Relaxed structures from a DFT study of Au at the Σ13 (431)[-111] symmetric tilt grain boundary in bcc Mo

They can include metastable forms and reference structures, such as a clean host or a free molecule. Learned potentials proposed many of the starting structures, and made any amorphous part.

A periodic cell (AuMo159), relaxed in r2SCAN with the first 24 atoms held:
160
Lattice="10.9146 0 0 -4.5478 9.2756 0 0 0 25.2111" pbc="T T T"
Mo 1.447 1.663 0.618
Mo 4.175 1.663 0.618
Mo 6.904 1.663 0.618
Mo 9.633 1.663 0.618
Mo -2.049 4.208 0.898
Mo 0.68 4.208 0.898
Mo 3.409 4.208 0.898
Mo 6.138 4.208 0.898
Mo -2.865 6.838 1.715
Mo -0.137 6.838 1.715
Mo 2.592 6.838 1.715
Mo 5.321 6.838 1.715
Mo -0.591 2.2 23.496
Mo 2.138 2.2 23.496
Mo 4.866 2.2 23.496
Mo 7.595 2.2 23.496
Mo -4.323 8.845 24.313
Mo -1.594 8.845 24.313
Mo 1.135 8.845 24.313
Mo 3.864 8.845 24.313
Mo -0.827 6.301 24.593
Mo 1.902 6.301 24.593
Mo 4.63 6.301 24.593
Mo 7.359 6.301 24.593
Mo -3.895 9.244 2.328
Mo -1.167 9.244 2.33
Mo 1.56 9.244 2.33
Mo 4.291 9.245 2.331
Mo -0.269 2.519 2.941
Mo 2.46 2.519 2.941
Mo 5.188 2.521 2.941
Mo 7.917 2.52 2.94
Mo -1.126 4.977 3.454
Mo 1.603 4.977 3.455
Mo 4.33 4.978 3.455
Mo 7.06 4.977 3.455
Mo -2.058 7.48 4.159
Mo 0.67 7.48 4.159
Mo 3.398 7.481 4.156
Mo 6.13 7.479 4.156
Mo 1.576 0.71 4.771
Mo 4.302 0.711 4.775
Mo 7.026 0.713 4.774
Mo 9.76 0.709 4.769
Mo 0.654 3.215 5.376
Mo 3.381 3.211 5.377
Mo 6.108 3.212 5.373
Mo 8.837 3.212 5.374
Mo -0.23 5.7 5.968
Mo 2.5 5.701 5.97
Mo 5.228 5.7 5.968
Mo 7.958 5.699 5.968
Mo -3.888 8.21 6.635
Mo -1.166 8.213 6.634
Mo 1.563 8.211 6.631
Mo 4.295 8.215 6.628
Mo -0.229 1.419 7.211
Mo 2.501 1.427 7.238
Mo 5.216 1.429 7.246
Mo 7.956 1.423 7.224
Mo -1.15 3.925 7.83
Mo 1.583 3.931 7.832
Mo 4.31 3.925 7.828
Mo 7.031 3.927 7.831
Mo 0.66 6.433 8.439
Mo 3.398 6.443 8.433
Mo 6.12 6.427 8.44
Mo -2.052 6.421 8.453
Mo -2.995 8.926 9.144
Mo 2.46 8.935 9.141
Mo 5.192 8.93 9.138
Mo -0.261 8.935 9.15
Mo 0.652 2.107 9.638
Mo 8.869 2.11 9.648
Mo 3.383 2.13 9.715
Mo 6.149 2.119 9.662
Mo 2.537 4.72 10.222
Mo -0.199 4.639 10.29
Mo 5.224 4.667 10.285
Mo 7.962 4.663 10.271
Mo -1.235 7.051 10.885
Mo 1.491 7.066 10.887
Mo 4.229 7.096 10.889
Mo 6.932 7.067 10.888
Mo 2.486 0.299 11.68
Mo 5.205 0.411 11.697
Mo 7.923 0.41 11.684
Mo 10.672 0.432 11.691
Au 1.739 2.941 12.009
Mo -1.084 2.965 11.976
Mo 4.52 2.983 12.005
Mo 7.178 2.96 11.996
Mo -3.255 7.61 13.219
Mo -0.526 7.58 13.218
Mo 2.196 7.616 13.221
Mo 4.931 7.634 13.218
Mo 3.038 5.132 13.407
Mo 0.245 5.031 13.475
Mo 5.712 5.087 13.512
Mo 8.417 5.06 13.517
Mo 3.764 2.44 14.328
Mo 6.495 2.437 14.33
Mo 9.246 2.433 14.33
Mo 1.016 2.419 14.42
Mo 2.068 0.03 14.943
Mo 4.794 0.023 14.931
Mo 7.53 0.03 14.942
Mo 10.261 0.016 14.953
Mo -1.554 6.747 15.541
Mo 1.176 6.734 15.534
Mo 3.894 6.746 15.548
Mo 6.624 6.757 15.554
Mo -0.709 4.296 16.068
Mo 2.02 4.279 16.06
Mo 4.746 4.292 16.053
Mo 7.484 4.295 16.067
Mo 0.222 1.78 16.803
Mo 2.962 1.787 16.779
Mo 5.675 1.791 16.763
Mo 8.411 1.79 16.77
Mo -3.401 8.556 17.389
Mo -0.673 8.559 17.377
Mo 2.051 8.561 17.377
Mo 4.778 8.562 17.389
Mo -2.485 6.059 17.985
Mo 0.246 6.057 17.978
Mo 2.971 6.055 17.98
Mo 5.699 6.058 17.981
Mo -1.608 3.574 18.579
Mo 1.125 3.573 18.58
Mo 3.853 3.57 18.575
Mo 6.578 3.57 18.573
Mo 4.788 1.055 19.249
Mo 7.511 1.058 19.246
Mo 10.242 1.057 19.248
Mo 2.06 1.057 19.251
Mo -1.609 7.845 19.836
Mo 1.117 7.847 19.834
Mo 3.844 7.846 19.835
Mo 6.574 7.845 19.839
Mo -0.689 5.343 20.437
Mo 2.04 5.345 20.438
Mo 4.767 5.345 20.439
Mo 7.496 5.345 20.438
Mo 0.226 2.841 21.057
Mo 2.955 2.842 21.053
Mo 5.682 2.842 21.054
Mo 8.41 2.841 21.053
Mo 1.156 0.337 21.758
Mo 3.885 0.337 21.758
Mo 6.612 0.336 21.757
Mo 9.34 0.338 21.757
Mo -2.536 7.154 22.269
Mo 0.192 7.154 22.269
Mo 2.92 7.155 22.269
Mo 5.649 7.154 22.269
Mo -1.617 4.606 22.883
Mo 1.113 4.605 22.883
Mo 3.841 4.605 22.883
Mo 6.569 4.605 22.883

A periodic cell (AuMo159), relaxed in r2SCAN with the first 24 atoms held:
160
Lattice="10.9146 0 0 -4.5478 9.2756 0 0 0 25.2111" pbc="T T T"
Mo 1.447 1.663 0.618
Mo 4.175 1.663 0.618
Mo 6.904 1.663 0.618
Mo 9.633 1.663 0.618
Mo -2.049 4.208 0.898
Mo 0.68 4.208 0.898
Mo 3.409 4.208 0.898
Mo 6.138 4.208 0.898
Mo -2.865 6.838 1.715
Mo -0.137 6.838 1.715
Mo 2.592 6.838 1.715
Mo 5.321 6.838 1.715
Mo -0.591 2.2 23.496
Mo 2.138 2.2 23.496
Mo 4.866 2.2 23.496
Mo 7.595 2.2 23.496
Mo -4.323 8.845 24.313
Mo -1.594 8.845 24.313
Mo 1.135 8.845 24.313
Mo 3.864 8.845 24.313
Mo -0.827 6.301 24.593
Mo 1.902 6.301 24.593
Mo 4.63 6.301 24.593
Mo 7.359 6.301 24.593
Mo -3.89 9.245 2.328
Mo -1.164 9.246 2.33
Mo 1.567 9.245 2.33
Mo 4.294 9.247 2.328
Mo -0.262 2.52 2.939
Mo 2.466 2.523 2.946
Mo 5.196 2.522 2.942
Mo 7.922 2.524 2.942
Mo -1.115 4.979 3.455
Mo 1.611 4.983 3.461
Mo 4.34 4.981 3.454
Mo 7.07 4.981 3.455
Mo -2.046 7.487 4.16
Mo 0.679 7.487 4.16
Mo 3.409 7.487 4.16
Mo 6.138 7.487 4.157
Mo 1.591 0.717 4.779
Mo 4.317 0.718 4.774
Mo 7.044 0.718 4.775
Mo 9.777 0.722 4.772
Mo 0.67 3.224 5.381
Mo 3.397 3.222 5.378
Mo 6.117 3.222 5.385
Mo 8.858 3.221 5.374
Mo -0.21 5.712 5.975
Mo 2.518 5.711 5.962
Mo 5.249 5.706 5.964
Mo 7.978 5.71 5.965
Mo -3.876 8.222 6.633
Mo -1.138 8.22 6.646
Mo 1.577 8.227 6.638
Mo 4.314 8.23 6.624
Mo -0.211 1.431 7.23
Mo 2.52 1.433 7.228
Mo 5.246 1.437 7.239
Mo 7.978 1.429 7.231
Mo -1.129 3.935 7.832
Mo 1.591 3.933 7.829
Mo 7.075 3.931 7.817
Mo 4.31 3.944 7.856
Mo -2.04 6.447 8.441
Mo 6.153 6.442 8.432
Mo 3.436 6.479 8.394
Mo 0.709 6.427 8.458
Mo -2.983 8.946 9.146
Mo -0.253 8.952 9.148
Mo 2.472 8.945 9.166
Mo 5.213 8.943 9.157
Mo 0.721 2.132 9.654
Mo 3.439 2.108 9.676
Mo 6.178 2.126 9.668
Mo 8.9 2.118 9.665
Mo 5.369 4.675 10.224
Mo -0.224 4.683 10.278
Mo 8.009 4.678 10.271
Au 2.649 4.787 10.448
Mo -1.254 7.103 10.886
Mo 1.416 7.149 10.906
Mo 4.213 7.059 10.883
Mo 6.952 7.087 10.888
Mo 7.947 0.423 11.723
Mo 10.661 0.409 11.718
Mo 2.484 0.444 11.751
Mo 5.225 0.486 11.752
Mo 1.663 2.889 12.011
Mo -1.006 2.965 11.99
Mo 4.432 3.029 11.973
Mo 7.192 2.991 11.986
Mo -3.299 7.586 13.23
Mo -0.575 7.574 13.23
Mo 2.146 7.583 13.212
Mo 4.888 7.589 13.217
Mo 0.187 5.026 13.543
Mo 2.921 5.026 13.543
Mo 8.376 5.038 13.525
Mo 5.663 5.054 13.529
Mo 1.018 2.396 14.315
Mo 3.752 2.413 14.306
Mo 6.464 2.415 14.301
Mo 9.2 2.409 14.323
Mo 2.039 0.004 14.944
Mo 4.767 0.005 14.931
Mo 7.494 0.004 14.925
Mo 10.222 0.005 14.937
Mo 3.865 6.732 15.545
Mo -1.587 6.737 15.559
Mo 1.139 6.735 15.555
Mo 6.596 6.737 15.554
Mo -0.725 4.271 16.068
Mo 2.004 4.275 16.071
Mo 4.732 4.273 16.064
Mo 7.458 4.275 16.064
Mo 0.199 1.77 16.78
Mo 2.931 1.773 16.761
Mo 5.661 1.771 16.763
Mo 8.383 1.773 16.763
Mo -3.431 8.547 17.386
Mo -0.699 8.548 17.384
Mo 2.028 8.548 17.379
Mo 4.752 8.548 17.383
Mo -2.506 6.045 17.985
Mo 0.224 6.046 17.987
Mo 2.952 6.044 17.985
Mo 5.678 6.045 17.983
Mo -1.626 3.559 18.577
Mo 1.107 3.558 18.577
Mo 3.835 3.558 18.575
Mo 6.563 3.558 18.575
Mo 2.043 1.047 19.247
Mo 4.77 1.05 19.242
Mo 7.497 1.049 19.245
Mo 10.226 1.049 19.242
Mo -1.624 7.839 19.838
Mo 1.103 7.839 19.836
Mo 3.832 7.84 19.836
Mo 6.56 7.838 19.836
Mo -0.702 5.337 20.438
Mo 2.027 5.336 20.437
Mo 4.755 5.336 20.437
Mo 7.484 5.337 20.438
Mo 0.216 2.834 21.052
Mo 2.945 2.835 21.052
Mo 5.673 2.835 21.053
Mo 8.402 2.835 21.051
Mo 1.145 0.332 21.757
Mo 3.875 0.332 21.76
Mo 6.603 0.332 21.757
Mo 9.331 0.331 21.759
Mo 0.185 7.15 22.268
Mo 2.913 7.149 22.268
Mo 5.642 7.149 22.268
Mo -2.544 7.15 22.269
Mo -1.621 4.603 22.883
Mo 1.107 4.603 22.883
Mo 3.836 4.604 22.882
Mo 6.565 4.604 22.883

A periodic cell (AuMo159), relaxed in r2SCAN with the first 24 atoms held:
160
Lattice="10.9146 0 0 -4.5478 9.2756 0 0 0 25.2111" pbc="T T T"
Mo 1.447 1.663 0.618
Mo 4.175 1.663 0.618
Mo 6.904 1.663 0.618
Mo 9.633 1.663 0.618
Mo -2.049 4.208 0.898
Mo 0.68 4.208 0.898
Mo 3.409 4.208 0.898
Mo 6.138 4.208 0.898
Mo -2.865 6.838 1.715
Mo -0.137 6.838 1.715
Mo 2.592 6.838 1.715
Mo 5.321 6.838 1.715
Mo -0.591 2.2 23.496
Mo 2.138 2.2 23.496
Mo 4.866 2.2 23.496
Mo 7.595 2.2 23.496
Mo -4.323 8.845 24.313
Mo -1.594 8.845 24.313
Mo 1.135 8.845 24.313
Mo 3.864 8.845 24.313
Mo -0.827 6.301 24.593
Mo 1.902 6.301 24.593
Mo 4.63 6.301 24.593
Mo 7.359 6.301 24.593
Mo -3.893 9.24 2.328
Mo -1.165 9.241 2.329
Mo 1.564 9.241 2.327
Mo 4.293 9.242 2.329
Mo -0.266 2.514 2.942
Mo 2.462 2.514 2.942
Mo 5.191 2.514 2.942
Mo 7.921 2.513 2.944
Mo -1.124 4.971 3.455
Mo 1.606 4.971 3.454
Mo 4.334 4.971 3.455
Mo 7.064 4.971 3.453
Mo -2.057 7.475 4.163
Mo 0.676 7.472 4.158
Mo 3.402 7.475 4.158
Mo 6.132 7.471 4.154
Mo 1.581 0.702 4.777
Mo 4.309 0.702 4.772
Mo 7.037 0.702 4.774
Mo 9.77 0.698 4.776
Mo 0.658 3.201 5.377
Mo 3.385 3.203 5.377
Mo 6.114 3.204 5.375
Mo 8.845 3.203 5.377
Mo -0.222 5.687 5.967
Mo 2.505 5.687 5.969
Mo 5.237 5.692 5.962
Mo 7.965 5.687 5.97
Mo -3.885 8.201 6.648
Mo -1.154 8.197 6.632
Mo 1.567 8.2 6.635
Mo 4.304 8.199 6.632
Mo -0.217 1.409 7.236
Mo 2.509 1.41 7.23
Mo 5.235 1.413 7.231
Mo 7.97 1.41 7.225
Mo -1.135 3.905 7.84
Mo 1.583 3.91 7.831
Mo 4.317 3.913 7.826
Mo 7.038 3.91 7.831
Mo -2.057 6.407 8.44
Mo 0.673 6.415 8.443
Mo 3.407 6.411 8.434
Mo 6.122 6.405 8.443
Mo -2.981 8.901 9.131
Mo -0.264 8.919 9.145
Mo 2.486 8.912 9.126
Mo 5.196 8.916 9.156
Mo 0.726 2.077 9.699
Mo 3.423 2.102 9.663
Mo 6.169 2.097 9.657
Mo 8.887 2.106 9.657
Mo 5.242 4.64 10.296
Mo 7.969 4.643 10.275
Mo -0.221 4.658 10.283
Mo 2.515 4.668 10.263
Mo 4.199 7.049 10.89
Mo 6.93 7.036 10.886
Mo -1.266 7.051 10.871
Mo 1.488 7.07 10.881
Mo 5.316 0.393 11.63
Mo 7.95 0.41 11.701
Mo 10.597 0.365 11.685
Au 2.531 0.484 11.989
Mo -1.01 2.946 11.989
Mo 4.454 2.927 11.992
Mo 7.183 2.961 11.995
Mo 1.716 3.09 11.999
Mo -3.31 7.576 13.216
Mo 2.176 7.612 13.227
Mo 4.895 7.596 13.227
Mo -0.539 7.658 13.209
Mo 0.19 5.1 13.518
Mo 2.93 5.066 13.483
Mo 5.661 5.06 13.497
Mo 8.405 5.083 13.493
Mo 6.498 2.444 14.331
Mo 9.217 2.448 14.327
Mo 1.035 2.472 14.331
Mo 3.757 2.462 14.349
Mo 2.061 0.036 14.928
Mo 7.523 0.035 14.941
Mo 10.246 0.045 14.935
Mo 4.802 0.044 14.95
Mo -1.569 6.774 15.545
Mo 1.155 6.766 15.544
Mo 6.622 6.765 15.543
Mo 3.892 6.762 15.554
Mo -0.716 4.311 16.065
Mo 2.01 4.31 16.067
Mo 4.745 4.308 16.062
Mo 7.477 4.309 16.064
Mo 0.218 1.802 16.768
Mo 2.947 1.802 16.774
Mo 5.681 1.802 16.775
Mo 8.408 1.801 16.772
Mo -3.415 8.576 17.38
Mo -0.686 8.575 17.38
Mo 2.044 8.574 17.384
Mo 4.775 8.573 17.38
Mo -2.49 6.073 17.982
Mo 0.235 6.072 17.984
Mo 2.965 6.072 17.982
Mo 5.696 6.07 17.986
Mo -1.61 3.582 18.576
Mo 1.116 3.584 18.576
Mo 3.845 3.582 18.576
Mo 6.576 3.584 18.576
Mo 2.052 1.07 19.245
Mo 4.782 1.07 19.248
Mo 7.511 1.068 19.247
Mo 10.238 1.07 19.247
Mo -1.617 7.857 19.836
Mo 1.112 7.857 19.835
Mo 3.842 7.857 19.836
Mo 6.571 7.857 19.836
Mo -0.694 5.353 20.438
Mo 2.035 5.352 20.438
Mo 4.765 5.353 20.437
Mo 7.494 5.353 20.439
Mo 0.222 2.848 21.054
Mo 2.95 2.849 21.053
Mo 5.679 2.849 21.053
Mo 8.408 2.849 21.053
Mo 1.153 0.342 21.756
Mo 3.881 0.342 21.756
Mo 6.611 0.343 21.757
Mo 9.339 0.342 21.756
Mo -2.539 7.159 22.268
Mo 0.19 7.16 22.269
Mo 2.918 7.159 22.269
Mo 5.647 7.159 22.269
Mo -1.619 4.609 22.884
Mo 1.11 4.608 22.882
Mo 3.839 4.608 22.884
Mo 6.568 4.607 22.883

A periodic cell (AuMo159), relaxed in r2SCAN with the first 24 atoms held:
160
Lattice="10.9146 0 0 -4.5478 9.2756 0 0 0 25.2111" pbc="T T T"
Mo 1.447 1.663 0.618
Mo 4.175 1.663 0.618
Mo 6.904 1.663 0.618
Mo 9.633 1.663 0.618
Mo -2.049 4.208 0.898
Mo 0.68 4.208 0.898
Mo 3.409 4.208 0.898
Mo 6.138 4.208 0.898
Mo -2.865 6.838 1.715
Mo -0.137 6.838 1.715
Mo 2.592 6.838 1.715
Mo 5.321 6.838 1.715
Mo -0.591 2.2 23.496
Mo 2.138 2.2 23.496
Mo 4.866 2.2 23.496
Mo 7.595 2.2 23.496
Mo -4.323 8.845 24.313
Mo -1.594 8.845 24.313
Mo 1.135 8.845 24.313
Mo 3.864 8.845 24.313
Mo -0.827 6.301 24.593
Mo 1.902 6.301 24.593
Mo 4.63 6.301 24.593
Mo 7.359 6.301 24.593
Mo -3.893 9.247 2.33
Mo -1.164 9.247 2.33
Mo 1.565 9.247 2.33
Mo 4.292 9.248 2.33
Mo -0.262 2.521 2.941
Mo 2.466 2.522 2.943
Mo 5.194 2.522 2.943
Mo 7.921 2.523 2.941
Mo -1.121 4.98 3.453
Mo 1.609 4.982 3.457
Mo 4.338 4.981 3.454
Mo 7.063 4.982 3.456
Mo -2.053 7.49 4.16
Mo 0.677 7.489 4.159
Mo 3.407 7.488 4.158
Mo 6.132 7.488 4.159
Mo 1.584 0.72 4.776
Mo 4.314 0.718 4.78
Mo 7.041 0.719 4.781
Mo 9.771 0.722 4.777
Mo 0.668 3.22 5.38
Mo 3.395 3.219 5.381
Mo 6.12 3.222 5.378
Mo 8.851 3.225 5.371
Mo -0.22 5.707 5.949
Mo 2.519 5.706 5.958
Mo 5.234 5.713 5.976
Mo 7.968 5.714 5.965
Mo -3.882 8.232 6.637
Mo -1.158 8.233 6.635
Mo 1.581 8.228 6.632
Mo 4.307 8.226 6.636
Mo -0.211 1.445 7.234
Mo 5.245 1.429 7.248
Mo 7.977 1.442 7.233
Mo 2.527 1.435 7.25
Mo -1.132 3.938 7.833
Mo 1.61 3.939 7.845
Mo 4.328 3.937 7.839
Mo 7.058 3.934 7.825
Mo 0.65 6.419 8.341
Mo -2.06 6.451 8.432
Mo 3.396 6.465 8.442
Mo 6.134 6.452 8.437
Mo -2.985 8.967 9.148
Mo -0.234 8.929 9.183
Mo 2.52 8.997 9.165
Mo 5.219 8.973 9.155
Mo 3.464 2.108 9.693
Mo 6.19 2.124 9.676
Mo 0.732 2.157 9.68
Mo 8.93 2.157 9.681
Mo -0.18 4.738 10.285
Mo 2.568 4.707 10.287
Mo 5.268 4.685 10.256
Mo 7.986 4.685 10.252
Au 1.327 7.155 10.839
Mo -1.401 7.091 10.877
Mo 4.23 7.087 10.876
Mo 6.906 7.105 10.89
Mo -0.194 0.472 11.744
Mo 2.518 0.465 11.759
Mo 7.994 0.488 11.767
Mo 5.29 0.518 11.914
Mo -0.976 3.021 11.988
Mo 1.756 3.03 11.99
Mo 4.475 3.016 11.996
Mo 7.207 3.021 11.989
Mo -0.57 7.547 13.208
Mo -3.306 7.586 13.226
Mo 4.875 7.576 13.219
Mo 2.193 7.499 13.264
Mo 5.667 5.04 13.549
Mo 8.376 5.035 13.535
Mo 0.185 5.006 13.578
Mo 2.946 5.004 13.594
Mo 1.035 2.397 14.314
Mo 3.763 2.407 14.317
Mo 6.486 2.409 14.306
Mo 9.211 2.4 14.308
Mo 10.223 0.004 14.924
Mo -2.494 9.274 14.925
Mo 0.214 9.269 14.906
Mo 2.937 9.259 14.901
Mo -1.581 6.74 15.547
Mo 1.157 6.738 15.545
Mo 3.89 6.733 15.573
Mo 6.603 6.736 15.561
Mo -0.716 4.27 16.067
Mo 2.017 4.266 16.088
Mo 4.752 4.266 16.082
Mo 7.472 4.272 16.071
Mo 0.21 1.767 16.761
Mo 2.94 1.765 16.766
Mo 5.67 1.763 16.757
Mo 8.393 1.772 16.759
Mo -3.424 8.547 17.38
Mo -0.694 8.542 17.38
Mo 2.032 8.546 17.376
Mo 4.758 8.552 17.377
Mo -2.498 6.039 17.985
Mo 0.226 6.042 17.987
Mo 2.958 6.043 17.989
Mo 5.691 6.043 17.993
Mo -1.618 3.551 18.576
Mo 1.11 3.555 18.579
Mo 3.844 3.554 18.58
Mo 6.57 3.554 18.58
Mo 2.046 1.047 19.244
Mo 4.776 1.045 19.243
Mo 7.503 1.047 19.244
Mo 10.231 1.048 19.244
Mo -1.621 7.839 19.835
Mo 1.109 7.839 19.837
Mo 3.836 7.84 19.836
Mo 6.565 7.839 19.835
Mo -0.696 5.337 20.439
Mo 2.032 5.336 20.44
Mo 4.76 5.335 20.441
Mo 7.49 5.336 20.44
Mo 0.22 2.834 21.052
Mo 2.949 2.833 21.053
Mo 5.678 2.834 21.053
Mo 8.407 2.835 21.051
Mo 1.149 0.332 21.758
Mo 3.878 0.332 21.757
Mo 6.606 0.332 21.756
Mo 9.335 0.332 21.757
Mo 0.187 7.15 22.268
Mo -2.542 7.151 22.268
Mo 2.915 7.15 22.269
Mo 5.645 7.15 22.269
Mo -1.62 4.602 22.884
Mo 1.109 4.603 22.883
Mo 3.839 4.603 22.884
Mo 6.567 4.603 22.883

A periodic cell (AuMo159), relaxed in r2SCAN with the first 24 atoms held:
160
Lattice="10.9146 0 0 -4.5478 9.2756 0 0 0 25.2111" pbc="T T T"
Mo 1.447 1.663 0.618
Mo 4.175 1.663 0.618
Mo 6.904 1.663 0.618
Mo 9.633 1.663 0.618
Mo -2.049 4.208 0.898
Mo 0.68 4.208 0.898
Mo 3.409 4.208 0.898
Mo 6.138 4.208 0.898
Mo -2.865 6.838 1.715
Mo -0.137 6.838 1.715
Mo 2.592 6.838 1.715
Mo 5.321 6.838 1.715
Mo -0.591 2.2 23.496
Mo 2.138 2.2 23.496
Mo 4.866 2.2 23.496
Mo 7.595 2.2 23.496
Mo -4.323 8.845 24.313
Mo -1.594 8.845 24.313
Mo 1.135 8.845 24.313
Mo 3.864 8.845 24.313
Mo -0.827 6.301 24.593
Mo 1.902 6.301 24.593
Mo 4.63 6.301 24.593
Mo 7.359 6.301 24.593
Mo -3.89 9.243 2.333
Mo -1.159 9.243 2.333
Mo 1.569 9.243 2.335
Mo 4.297 9.244 2.331
Mo -0.26 2.52 2.943
Mo 2.469 2.518 2.943
Mo 5.197 2.518 2.945
Mo 7.926 2.517 2.946
Mo -1.114 4.981 3.456
Mo 1.614 4.978 3.461
Mo 4.343 4.977 3.454
Mo 7.071 4.977 3.457
Mo -2.045 7.481 4.163
Mo 0.682 7.483 4.165
Mo 3.414 7.481 4.157
Mo 6.133 7.485 4.168
Mo 1.592 0.712 4.775
Mo 4.32 0.707 4.779
Mo 7.048 0.71 4.777
Mo 9.774 0.712 4.78
Mo 0.666 3.211 5.378
Mo 3.404 3.206 5.384
Mo 6.125 3.214 5.378
Mo 8.856 3.217 5.377
Mo -0.213 5.7 5.974
Mo 2.519 5.696 5.962
Mo 5.246 5.701 5.966
Mo 7.978 5.698 5.968
Mo -3.864 8.212 6.633
Mo -1.143 8.215 6.64
Mo 1.589 8.209 6.632
Mo 4.307 8.215 6.65
Mo -0.202 1.421 7.233
Mo 2.523 1.425 7.233
Mo 7.978 1.425 7.235
Mo 5.268 1.41 7.252
Mo -1.129 3.922 7.833
Mo 1.596 3.921 7.824
Mo 4.332 3.921 7.826
Mo 7.052 3.935 7.837
Mo -2.048 6.43 8.446
Mo 3.424 6.404 8.428
Mo 6.149 6.436 8.437
Mo 0.705 6.451 8.446
Mo 5.286 8.934 9.14
Mo -2.958 8.94 9.155
Mo -0.271 8.93 9.17
Au 2.546 8.937 9.418
Mo 0.729 2.122 9.67
Mo 3.452 2.128 9.663
Mo 8.889 2.075 9.678
Mo 6.155 2.188 9.668
Mo -0.208 4.652 10.248
Mo 2.531 4.66 10.269
Mo 5.24 4.702 10.288
Mo 7.983 4.678 10.265
Mo -1.258 7.063 10.901
Mo 4.2 7.107 10.854
Mo 6.948 7.082 10.89
Mo 1.406 6.982 10.953
Mo 2.532 0.434 11.729
Mo 5.275 0.426 11.689
Mo -0.174 0.462 11.756
Mo 8.108 0.555 12.039
Mo -0.983 3.013 11.985
Mo 1.738 2.981 11.989
Mo 4.454 2.975 11.99
Mo 7.182 3.003 11.979
Mo -3.306 7.592 13.224
Mo -0.58 7.593 13.229
Mo 2.13 7.562 13.223
Mo 4.866 7.56 13.206
Mo 0.192 5.048 13.52
Mo 2.921 5.046 13.513
Mo 5.649 5.048 13.52
Mo 8.384 5.057 13.52
Mo 1.018 2.429 14.316
Mo 3.755 2.425 14.323
Mo 6.482 2.436 14.312
Mo 9.208 2.438 14.308
Mo 2.028 0.024 14.926
Mo 4.767 0.024 14.926
Mo 7.487 0.021 14.919
Mo 10.208 0.017 14.9
Mo 3.867 6.748 15.547
Mo 6.596 6.751 15.549
Mo 1.141 6.748 15.553
Mo -1.59 6.751 15.553
Mo -0.726 4.29 16.07
Mo 2.001 4.286 16.064
Mo 4.729 4.287 16.065
Mo 7.462 4.288 16.062
Mo 0.196 1.783 16.755
Mo 2.929 1.783 16.762
Mo 5.662 1.784 16.764
Mo 8.386 1.781 16.756
Mo -3.435 8.562 17.372
Mo -0.703 8.561 17.377
Mo 2.024 8.559 17.38
Mo 4.754 8.561 17.369
Mo -2.508 6.058 17.983
Mo 0.222 6.054 17.984
Mo 2.952 6.056 17.982
Mo 5.679 6.056 17.98
Mo -1.624 3.568 18.573
Mo 1.105 3.567 18.574
Mo 3.833 3.568 18.574
Mo 6.563 3.568 18.573
Mo 2.039 1.058 19.24
Mo 4.768 1.059 19.242
Mo 7.498 1.057 19.241
Mo 10.225 1.058 19.24
Mo -1.627 7.848 19.832
Mo 1.103 7.848 19.832
Mo 3.832 7.847 19.832
Mo 6.559 7.849 19.832
Mo -0.703 5.345 20.435
Mo 2.026 5.344 20.436
Mo 4.755 5.344 20.435
Mo 7.483 5.344 20.436
Mo 0.215 2.841 21.05
Mo 2.943 2.841 21.052
Mo 5.672 2.841 21.051
Mo 8.401 2.842 21.05
Mo 1.146 0.336 21.756
Mo 3.875 0.336 21.756
Mo 6.604 0.337 21.755
Mo 9.332 0.337 21.755
Mo -2.544 7.154 22.267
Mo 0.184 7.154 22.267
Mo 2.913 7.154 22.267
Mo 5.641 7.154 22.267
Mo -1.623 4.605 22.881
Mo 1.106 4.607 22.881
Mo 3.836 4.605 22.881
Mo 6.564 4.606 22.881
